First-principles data

clean AlN(101̄0) surface, surface Al atom (bonded to 3 N, and to F of the adsorbate; level with the adsorbate-free surface's top heavy atom; one of 4 alike) beside reacted MoF6 (split into F4Mo (on Al and N) and 2 × F (on Al)), coverage 1.08 per nm²
functional: r2SCAN on r2SCAN+rVV10 geometries
remark: other products may be lower
ground-state partial charge on Al from Bader analysis: 2.42 e
Bader charge on Al in the core-hole state, including the charge of the hole: 2.75 e
full span of initial-state Al 2p3/2 XPS shifts within the set of like atoms (highest − lowest): 1.01 eV